DFT results

We ran PBEsol on CuPt-ordered In₀.₅Ga₀.₅P and found that its transverse sound velocity vt of the polycrystalline aggregate is 2.971 km/s and its Debye temperature from elastic constants is 347.9 K.